DFT results

NaLiMnI4 (No. 82) | PET-OMat-S (machine-learned potential) | bulk modulus 6 GPa
ordered In0.1Ga0.1Al0.8As0.8Sb0.2 (No. 6) | MACE-MPA-0+D3(BJ) (machine-learned potential) | bulk modulus 75 GPa
ScHfP2 (No. 141) | PET-OMat-S (machine-learned potential) | bulk modulus 119 GPa
ordered YSb2O4Br0.5Cl0.5 (No. 139) | r2SCAN | bulk modulus 83 GPa
InB3P2As2 (No. 38) | SevenNet-l3i5 (machine-learned potential) | bulk modulus 107 GPa
ordered ZnS0.25Se0.5Te0.25 (No. 38) | r2SCAN | bulk modulus 63 GPa
Cu2Ni3Pd2 (No. 8) | MACE-MPA-0 (machine-learned potential) | bulk modulus 161 GPa
Nb2CSe2 (No. 166) | rVV10 | bulk modulus 66 GPa